DFT results

ZrSnSe₄, two-dimensional (2D) nanosheet / TM (remark: doubtful) / conduction band minimum below the vacuum level: 4.45 eV
La₄SbTe₂Se (space group P2/m) / DFT (PBEsol) / D(E) averaged from about 0.4 eV below to about 0.4 eV above EF: 0.563 states/eV per atom
CsV₂S₂O (space group P4/mmm), Mn dopant on a vanadium site, 1 out of 8 / HSE12s / total magnetic moment per cell: 2 μB / maximum spin magnetic moment on a single atom: 4.266 μB
KFeSSe (space group P2), neutral vacancy on the K sublattice (site 1 of 2), supercell of 48 atoms / MN15 / maximum spin magnetic moment on a single atom: 3.563 μB